Calculated properties

(112̄0)-oriented InGaAsSb surface [R3m], 6.6-Å-thick slab
functional: PBE
mean distance to the nearest neighbour: 2.609 Å
distance between the film's outermost nuclei: 5.242 Å
shortest distance between two atoms: 2.507 Å

(110)-oriented L10 NiFe surface, 7.0-Å-thick slab
functional: PBEsol
mean distance to the nearest neighbour: 2.431 Å
distance between the film's outermost nuclei: 5.216 Å
shortest distance between two atoms: 2.421 Å

(100)-oriented orthorhombic Ag₃Sn surface, 7.3-Å-thick slab
functional: PBE
mean distance to the nearest neighbour: 2.979 Å
distance between the film's outermost nuclei: 5.129 Å
shortest distance between two atoms: 2.914 Å

rock-salt TiN [Fm-3m], (001) surface, 18.9 Å film
functional: PBEsol
mean distance to the nearest neighbour: 2.068 Å
distance between the film's outermost nuclei: 16.93 Å
shortest distance between two atoms: 1.967 Å

CoNiAl2 [P4/mmm], (110) surface, 8.0 Å film
functional: r2SCAN
mean distance to the nearest neighbour: 2.416 Å
distance between the film's outermost nuclei: 6.194 Å
shortest distance between two atoms: 2.372 Å

(112̄0)-oriented SrLi₄CTe surface [R3m], 6.4-Å-thick slab
functional: PBE
mean distance to the nearest neighbour: 2.333 Å
distance between the film's outermost nuclei: 5.861 Å
shortest distance between two atoms: 1.983 Å

TaMnSi₄ (tantalum manganese silicide) [C2/m], (100) face, 3.9-Å-thick slab
functional: PBE
mean distance to the nearest neighbour: 2.476 Å
distance between the film's outermost nuclei: 2.453 Å
shortest distance between two atoms: 2.426 Å

(112̄0)-oriented InAlPAs surface [P3m1], 8.2-Å-thick slab
functional: PBEsol
mean distance to the nearest neighbour: 2.414 Å
distance between the film's outermost nuclei: 6.614 Å
shortest distance between two atoms: 2.315 Å

BiSb (bismuth antimonide) [P2/m], (001) face, 6.4-Å-thick slab
functional: PBEsol
mean distance to the nearest neighbour: 2.896 Å
distance between the film's outermost nuclei: 2.961 Å
shortest distance between two atoms: 2.816 Å

Ni₆AuCu₂Sn₃ intermetallic [P3̄m1], (101̄0) face, 3.6-Å-thick slab
functional: PBEsol
mean distance to the nearest neighbour: 2.417 Å
distance between the film's outermost nuclei: 2.798 Å
shortest distance between two atoms: 2.295 Å

(110)-oriented B2 LiHg surface, 4.6-Å-thick slab
functional: r2SCAN
mean distance to the nearest neighbour: 2.896 Å
distance between the film's outermost nuclei: 2.980 Å
shortest distance between two atoms: 2.896 Å

1T-PtSSe, nanosheet, N = 2 layers
functional: PBE+D3(BJ)
mean distance to the nearest neighbour: 2.445 Å
height between the outermost atoms: 7.414 Å
mean spacing of the layers: 4.867 Å

(001)-oriented TiGeSi surface [C2/c], 6.5-Å-thick slab
functional: PBE
mean distance to the nearest neighbour: 2.585 Å
distance between the film's outermost nuclei: 4.738 Å
shortest distance between two atoms: 2.481 Å

Nb2CN [R-3m], (10-10) surface, 4.5 Å film
functional: LDA
mean distance to the nearest neighbour: 2.018 Å
distance between the film's outermost nuclei: 3.554 Å
shortest distance between two atoms: 1.968 Å

AuCu3Sn4 [P-3m1], (10-10) surface, 3.7 Å film
functional: PBE
mean distance to the nearest neighbour: 2.614 Å
distance between the film's outermost nuclei: 2.160 Å
shortest distance between two atoms: 2.561 Å

SbVSe4 [Imma], (110) surface, 7.7 Å film
functional: PBEsol
mean distance to the nearest neighbour: 2.437 Å
distance between the film's outermost nuclei: 5.515 Å
shortest distance between two atoms: 2.334 Å

GaP (gallium phosphide), (110)-oriented slab, thickness ≈ 10 Å, As substituted for the outermost P
functional: PBEsol
mean distance to the nearest neighbour: 2.348 Å
height between the outermost atoms: 8.388 Å
distance from a replaced site to the nearest atom of the rest of the film: 2.392 Å

Ti₂AgIn intermetallic [P4mm], (110) face, 7.0-Å-thick slab
functional: LDA
mean distance to the nearest neighbour: 2.727 Å
distance between the film's outermost nuclei: 5.223 Å
shortest distance between two atoms: 2.602 Å

(112̄0)-oriented WC-type NbN surface, 7.3-Å-thick slab
functional: LDA
mean distance to the nearest neighbour: 2.120 Å
distance between the film's outermost nuclei: 5.659 Å
shortest distance between two atoms: 2.034 Å

CoAl, (110) film, about 10 Å thick, with Pt for the outermost Al
functional: PBE
mean distance to the nearest neighbour: 2.464 Å
height between the outermost atoms: 8.254 Å
distance from a replaced site to the nearest atom of the rest of the film: 2.469 Å

Y₂O₃ (yttrium oxide), (0001)-oriented slab, thickness ≈ 10 Å, Al substituted for the outermost Y
functional: PBEsol
mean distance to the nearest neighbour: 2.045 Å
height between the outermost atoms: 7.277 Å
distance from a replaced site to the nearest atom of the rest of the film: 1.728 Å

PdTiMoS6 [Cm], sheet, 1 layer
functional: PBE+D3(BJ)
mean distance to the nearest neighbour: 2.385 Å
height between the outermost atoms: 3.658 Å
lattice constant a: 3.126 Å
lattice constant b: 17.88 Å

TaNbN (tantalum niobium nitride) [P4/nmm], (100) face, 7.9-Å-thick slab
functional: PBE
mean distance to the nearest neighbour: 2.133 Å
distance between the film's outermost nuclei: 6.579 Å
shortest distance between two atoms: 2.006 Å

CoCuAl₂ intermetallic [Cmmm], (010) face, 5.6-Å-thick slab
functional: LDA
mean distance to the nearest neighbour: 2.362 Å
distance between the film's outermost nuclei: 4.295 Å
shortest distance between two atoms: 2.321 Å